Simulation summary

Calculations on NiAs-type molybdenum mononitride with DFT-r2SCAN yield a formation energy of -0.49 eV/atom. As measured, MoN (phase not stated) has a formation enthalpy of -70 kJ/mol.

Calculations on the (110) facet of calcium neodymium cobalt oxide CaNdCoO₄ (space group I4mm) (nonmagnetic calculation) with r²SCAN+U (remark: 4f levels left out) yield an ionization potential of 5.63 eV.